{"compound": "amorphous indium gallium zinc oxide with an atomic ratio of In:Ga:Zn = 2:3:1", "system": "Ga atom (bonded to 4 O; to 5 O without the defect; 2.14 Å from the defect) at an O vacancy holding one H (charge -1; as H on metal; the missing O was bonded to 1 In, 1 Ga and 2 Zn; nearest metals Zn at 1.8 Å, Zn at 1.9 Å, Ga at 2.1 Å, In at 2.4 Å and In at 3.4 Å)", "method": "r2SCAN", "remark": "such values missed their lab check; a learned potential made the glass; metals trap two of the electrons, and in HSE06 such forms are almost never as stable as charge +1", "⁷¹Ga quadrupole coupling constant (C_Q) [MHz]": 47.4, "quadrupole asymmetry parameter η": 0.28}
{"compound": "a-GaZnO (Ga:Zn = 2:1)", "system": "Ga atom (bonded to 4 O; 3.17 Å from the defect) at an O vacancy (charge 0; the missing O was bonded to 2 Ga and 1 Zn; nearest metals Zn at 1.3 Å, Ga at 1.6 Å, Ga at 2.8 Å, Ga at 3.2 Å and Ga at 3.5 Å)", "method": "LAK on r2SCAN geometries", "remark": "such values missed their lab check; a learned potential made the glass; includes a lasting rearrangement of the glass", "⁷¹Ga quadrupole coupling constant (C_Q) [MHz]": 19.9}